First-principles data

- Al5Ni2 (P63/mmc, hexagonal), neutral interstitial N (N_i), calculated in a cell of 28 atoms: PBEsol electronic density of states near the Fermi level (within about 0.4 eV) 0.342 states/eV per atom